DFT results

1. Sc4GaAl2N7 in Cm, No. 8, Ti_Sc (site 3 of 4), 1 out of 12: r2SCAN+SOC (remark: doubtful: it includes the strain energy of another functional's geometry) energy of substitution 0.70 eV
2. Ag5Cu in P-3m1, Li substituting for Cu, 1 in 4: rev-vdW-DF2 (remark: doubtful: it includes the strain energy of another functional's geometry) energy of substitution -0.73 eV
3. Pd4NiAl5 in P4/mmm, No. 123, Ge_Al (site 1 of 3), 1 out of 20: r²SCAN energy of substitution 1.69 eV
4. BeAg2GeSe4 in I-4, No. 82, Bi_Se, 1 out of 16: PET-OMat-S (machine-learned potential) energy of substitution 1.86 eV